Computed values

* CH3C(CH2)CH2* on Al/Ni-terminated NiAl(110): rev-vdW-DF2 shortest adsorbate-to-substrate C–Al bond distance 2.21 Å, longest C–C bond in the adsorbed species 1.50 Å
* surface reaction NH3(a) → NH2(a) + H(a) on the Si termination of hexagonal MoSi2(10-11): harmonic transition-state theory on r2SCAN+rVV10//rev-vdW-DF2 (remark: the same calculation in rev-vdW-DF2 missed its lab check on barriers) log₁₀ of the forward rate constant kf (s⁻¹) at 200 °C 4.7, log₁₀ of the forward rate constant kf (s⁻¹) at 300 °C 6.1, log₁₀ of the forward rate constant kf (s⁻¹) at 400 °C 7.1, log10 of the reverse rate coefficient in s⁻¹ per surface site at 300 °C, for unit coverages of the reacting species -1.8, log10 of the reaction probability per incident gas molecule at 300 °C -1.1
* single nitrogen adatom on bare TiN(111) ending in Ti: r2SCAN+rVV10 (remark: not checked against measurements; the program warned about an electronic state; the slab's magnetism may be an artefact) adatom binding energy relative to the free atom (negative = bound) -7.650 eV
* reaction Mo((CH3)3CNH)((CH3)3CN)(NH2)* → Mo((CH3)3CNH2)((CH3)3CN)(NH)* on Mo/N-terminated β-Mo2N(001): harmonic transition-state theory on RPBE//rev-vdW-DF2 log10(k_−1/s⁻¹), reverse step, T = 300 °C 6.6
* clean (111) facet of Cu, reaction [C4H9S]* + AlCl3 → Cl* + [C4H9S]AlCl2* at a full inhibitor layer of butanethiol (bound by BuSH → C4H9S* + ½ H2; 6.1 per nm²), less one molecule per cell,, 1.48 nm² supercell, gas pressure 10 Pa: transition-state theory on r2SCAN+rVV10 (remark: not checked against measurements; from a constrained structure, not a true saddle; the product can fall back, so it assumes a further step that takes 1 s; the top may be a constrained point on the way into the layer; with estimated vibrations) log10 of the net turnover frequency in s⁻¹ at 150 °C, neglecting competing reactions -0.8, log10 of the net turnover frequency in s⁻¹ at 250 °C, neglecting competing reactions -3.0, log10 of the net turnover frequency in s⁻¹ at 350 °C, neglecting competing reactions -4.5
* the aqueous cleavage of the Si-O bond of SiH3-OH by HF, 3 further explicit waters, etchant at 1 mol/L, associative path: ωB97M-V/C-PCM//B3LYP-D4 (remark: this method missed its lab check) ΔG‡ at 25 °C (maximum rise in G from the reactants or any prior minimum) 60.6 kJ mol⁻¹, base-10 logarithm of the per-bond Eyring rate in s⁻¹ at 25 °C and an etchant concentration of 1 mol L⁻¹ 2.2
* GeO2 on Ge(111), interface number 1: HSE (remark: one small model of the interface; this method missed its lab check) valence band offset, E_VBM(Ge) − E_VBM(a-GeO2) 3.30 eV, conduction band edge offset between Ge and amorphous GeO2 (positive when the Ge edge is lower) 1.22 eV
* Si(100)-(2×1), with one H on each dimer atom, carrying the product of Mo(CO)6 → Mo(CO)5* + CO, reaction Mo(CO)5* + H2 → Mo(CO)4(H2)* + CO, 1.18 nm² cell: HSE06-D3(BJ)//r2SCAN+rVV10 (remark: not checked against measurements; a lower path may exist; the ligand could probably leave far faster unaided) activation energy from the adsorbed state 1.45 eV, transition-state energy relative to the separated reactants 1.36 eV
* gaseous isopropoxodimethylaluminium dimer ([AlMe2(OiPr)]2), O atom (bonded to C and 2 Al; one of 2 alike), molecule in isolation: PBEsol ΔSCF on r2SCAN+rVV10 geometries (remark: its lab check passed, but lacked some of these elements) vacuum-referenced O 1s core-level binding energy calibrated against one experimental peak 537.84 eV, ΔEB(O 1s) relative to O bound to 2 H in H2O(g) -2.06 eV
* H interstitial near the interface of pseudomorphic Al0.25Ga0.75N with GaN(0001), 2.7 Å into the GaN from interface 1, the Ga face, (0001), of GaN against Al0.25Ga0.75N, bonded to 1 N at charge +1, bonded to 3 Ga at charge -1, Fermi level at the VBM of GaN, against H2 molecules: HSE (remark: one site in one model; its depth differs with its charge; not checked against measurements) formation energy (q = +1) -0.72 eV
* amorphous SiOₓ with x = 1.5 (modelled as Si44O66), reaction Si-Si + HF → Si-F + H-Si of one molecule with one Si-Si bond, at one 2.33 Å bond picked as typical, with the attacked Si bonded to 1 O and 3 Si, and the leaving Si to 3 O and 1 Si at angles of 105°, 110° and 115° to the bond, in the product: r2SCAN+rVV10 (remark: the glass is a bond-switching model) Bader effective charge of the Si being attacked 1.52 e, net Bader charge on the departing Si 3.12 e, atoms-in-molecules (AIM) net charge of the molecule's fluorine -0.86 e, net Bader charge on the transferring H -0.68 e
* freestanding (100)-oriented monoclinic ZrO2 (P21/c) thin film with a thickness of 7 cation layers, zero adsorbate coverage: r2SCAN+rVV10 (remark: not checked against measurements) γ_surf (mean of both faces) 2.18 J/m2, ΔE_tot w.r.t. the bulk P21/c phase 537.9 meV per cation, absolute value of the vacuum-level discontinuity across the film 0.28 eV
* the reaction SiF2CH3* → SiFCH3* + F* on Co/Si-terminated CoSi(100): RPBE//rev-vdW-DF2 (remark: no saddle was found on the path; the top lies below the separated reactants or products) barrier along the proposed path, relative to the adsorbed reactant 0.39 eV
* amorphous InGaZnO4 of low density (5.24 g/cm³), Ga atom (neighbours O at 1.81, 1.84, 1.85 and 1.88 Å; nearest metal Ga at 3.04 Å; 4.34 Å from the defect) at an O vacancy (charge +1; the missing O was bonded to 2 Ga and 1 Zn; nearest metals Ga at 1.7 Å, Ga at 1.8 Å, Zn at 3.3 Å, Ga at 3.9 Å and In at 3.9 Å): r²SCAN (remark: not checked against measurements; a learned potential made the glass; this method's Ga and In couplings were 30 to 70% too small in two measured radicals; the isotropic part lacks core polarization; this form is never the stable one in HSE06) ⁶⁹Ga Fermi-contact hyperfine constant 94.0 MHz, smallest-magnitude principal value of the ⁶⁹Ga hyperfine tensor 91.0 MHz, principal ⁶⁹Ga hyperfine coupling constant of intermediate magnitude 91.0 MHz, ⁶⁹Ga hyperfine principal value (largest in magnitude) 101 MHz
* ordered Si0.5Ge0.5 (F-43m), PKA on the Si sublattice, T = 0 K, N = 144 atoms, CN = 4 (Ge), PKA direction [0.34 0.92 -1], 49° off the PKA→Ge bond vector, impact parameter b = 1.0 Å to Si 3.8 Å ahead: r2SCAN molecular dynamics (remark: not checked against measurements; from the kinematics of one head-on collision with a free atom) kinematic threshold energy Eth of incident H ions for any lasting lattice damage 77.7 eV, kinematic threshold energy Eth of incident He ions for any lasting lattice damage 23.8 eV, kinematic threshold energy Eth of incident B ions for any lasting lattice damage 13.0 eV, kinematic threshold energy Eth of incident F ions for any lasting lattice damage 10.8 eV, kinematic threshold energy Eth of incident Ar ions for any lasting lattice damage 10.7 eV, kinematic threshold energy Eth of incident As ions for any lasting lattice damage 13.1 eV
* Mg2Rh (I4/mmm), averaged over orientations, single crystal with fully diffuse surfaces: RPBE + a Boltzmann size-effect model (remark: not checked against measurements; its bulk resistivity comes from a calculation that missed its lab check) film resistivity ρ at t = 5 nm, T = 295 K 19.0 μΩ cm, film resistivity ρ at t = 10 nm, T = 295 K 13.3 μΩ cm, film resistivity ρ at t = 20 nm, T = 295 K 10.1 μΩ cm, film resistivity ρ at t = 50 nm, T = 295 K 8.03 μΩ cm
* H–N bond cleavage in adsorbed NH, leaving H* and N*, on CoSi2(110) with mixed Co/Si termination: harmonic transition-state theory on rev-vdW-DF2 (remark: this method missed its lab check on barriers) log₁₀ of the forward rate constant kf (s⁻¹) at 200 °C -3.1, log₁₀ of the forward rate constant kf (s⁻¹) at 300 °C -0.3, log₁₀ of the forward rate constant kf (s⁻¹) at 400 °C 1.7, log10 of the reverse rate coefficient in s⁻¹ per surface site at 300 °C, for unit coverages of the reacting species 6.8
* SiO2 (silica) (P3_121), α-quartz structure, uniaxial tension along [10-10], all other stress components relaxed: r²SCAN transverse strain ε⊥ orthogonal to [-12-10] and the load under an applied tensile strain of 42.5% -22.3 %, transverse strain ε⊥ orthogonal to [-12-10] and the load under an applied tensile strain of 43.8% -22.7 %
* P42/nmc tetragonal ZrO2, Gd on 6.25% of cation sites, compensating O vacancies on 1.56% of O sites, epitaxially strained to the (001) plane of the polar phase at -1% biaxial strain, in its own lowest-energy orientation, single Zr30Gd2O63 SQS: DFT-LDA (remark: not checked against measurements; 4f levels left out) calculated band-gap energy (counting any defect levels) 3.95 eV
* Ge (germanium), Cd at a substitutional site (Cd_Ge): r²SCAN Bader charge on Cd for defect charge state q = -1 0.14 e, Bader charge on Cd for defect charge state q = -2 0.12 e
* reaction Al(EtCp)Cl2* → AlCl2* + (EtCp)* on Al-terminated RuAl(100): harmonic transition-state theory on optB88-vdW//rev-vdW-DF2 (remark: the same calculation in rev-vdW-DF2 missed its lab check on barriers) log₁₀ of the forward rate constant kf (s⁻¹) at 200 °C 2.4, log₁₀ of the forward rate constant kf (s⁻¹) at 300 °C 4.4, log₁₀ of the forward rate constant kf (s⁻¹) at 400 °C 5.8, log10 of the reverse rate coefficient in s⁻¹ per surface site at 300 °C, for unit coverages of the reacting species 6.6, log10 of the reaction probability per incident gas molecule at 300 °C 0.0
* amorphous InGaZnO_x (In/Ga/Zn molar ratio 1/1/4), random atom, defects: none: LAK ΔSCF on r2SCAN geometries (remark: not checked against measurements; a learned potential made the glass) Eb(In 3d, highest of 8 sites) − Eb(In 3d, defect-free film mean) 0.39 eV, 1σ spread of the In 3d core-level binding-energy shift over 8 sites 0.26 eV, site-averaged O 1s CLS (32 sites, site BE minus mean O BE in the defect-free film) -0.03 eV, O 1s chemical shift with respect to the average O 1s binding energy in the defect-free film, lowest of 32 sites -0.66 eV, Eb(O 1s, highest of 32 sites) − Eb(O 1s, defect-free film mean) 0.85 eV, 1σ spread of the O 1s core-level binding-energy shift over 32 sites 0.36 eV
* CH2C adsorbed on Si-terminated PtSi(011) (axes b < a < c): rev-vdW-DF2 (remark: this method missed its lab check; the surface itself rearranges) energy of formation from CH4(g) and H2(g) 3.06 eV
* a-Si3N4 with 4.3 NH2/nm² and 4.3 NH/nm², C atom (in C6MoO6; bonded to O and Mo; 2.2 Å above the adsorbate-free surface's top heavy atom; one of 4 alike) of reacted Mo(CO)6 (turned into C6H2MoNO6 (with NH2 from the slab, on Si)), θ = 0.86 nm⁻²: r2SCAN+rVV10 (remark: one small patch, and a learned potential made the glass; the surface is metastable, as it has a lower form; other products may be lower) interatomic distance between bonded C and O atoms 1.15 Å, interatomic distance between bonded C and Mo atoms 2.04 Å
* HfMoP (P-62m), relaxed using the r2SCAN functional: HSE ρλ along the a axis at constant λ 42.7 ×10⁻¹⁶ Ω m², (ρ₀λ)_c, constant mean free path 15.7 ×10⁻¹⁶ Ω m², resistivity scaling figure of merit ρλ (constant-λ approximation, from orientation-averaged σ) 27.1 ×10⁻¹⁶ Ω m²
* gas-phase dissociation Se(SiMe3) → Se + SiMe3: ωB97M-V//ωB97X-D3(BJ) (remark: not checked against measurements) bond dissociation energy at 0 K 3.51 eV
* a-In-Ga-O (cation ratio In:Ga = 1:2), In atom (neighbours O at 2.13, 2.17, 2.18, 2.26, 2.26 and 2.38 Å; nearest metal Ga at 3.31 Å; 4.84 Å from the defect) at an O vacancy holding one H (charge 0; as H on metal; the missing O was bonded to 1 In and 2 Ga; nearest metals Ga at 1.6 Å, Ga at 1.7 Å, In at 2.9 Å, Ga at 3.1 Å and Ga at 3.2 Å): r²SCAN (remark: a learned potential made the glass; this form is never the stable one in HSE06) local s spin magnetization inside the PAW sphere 0.003 electrons, np↑ − np↓ within the atomic PAW sphere 0.002 electrons, d spin density integrated over the atom's PAW sphere 0.001 electrons
* gas-phase dissociation Ru(PhEt)(dmbd) → Ru(PhEt) + dmbd, PhEt: ethylbenzene, dmbd: 2,3-dimethylbutadiene: r2SCAN-D4//ωB97X-D3(BJ) (remark: not checked against measurements) bond dissociation energy at 0 K 3.79 eV
* amorphous In-Zn oxide (In:Zn = 2:1), O atom (neighbours Zn at 1.93 Å (which has 4 O), Zn at 1.96 Å (5 O), In at 2.01 Å (5 O), Zn at 2.07 Å (5 O)), defect-free, quenched sample 2: r²SCAN (remark: not checked against measurements; a learned potential made the glass) O 1s BE shift (initial state only) vs. mean O BE of the defect-free film -0.27 eV
* gas-phase dissociation Al(acac)⁻ → Al + acac⁻, acac: acetylacetonato: ωB97M-V//ωB97X-D3(BJ) (remark: not checked against measurements) energy change on dissociation at 0 K 3.09 eV
* cubic diamond (carbon), Mg at a substitutional site (Mg_C), charge +1, spin 3/2, about Td symmetry, nucleus: Mg with 12 C at 1.87 to 2.56 Å, part of the defect, 1.87 Å from the atom with the most spin: HSE (remark: the isotropic part lacks core polarization) magnesium-25 hyperfine interaction along the principal axis of weakest coupling 14.2 MHz, principal value of A(²⁵Mg) with the second-largest magnitude 14.2 MHz, largest-magnitude principal value of the ²⁵Mg hyperfine tensor 14.2 MHz
* PSG with a 1:8 P:Si atomic ratio (modeled as Si32P4O74), one N2 molecule, one amorphous cell, at its Si8P2O10 ring bottleneck, nearest atom 2.22 Å from the center in the gas-free matrix, minimum penetrant–matrix distance N–O 2.73 Å: rev-vdW-DF2 on r2SCAN+rVV10 geometries (remark: not checked against measurements; the glass is a bond-switching model) energy barrier for permeation from the gas phase to the highest saddle point on the most favourable path through the glass 0.89 eV, diffusion activation energy ED (maximum along the most favourable pathway through the glass, measured from the most stable site) 1.07 eV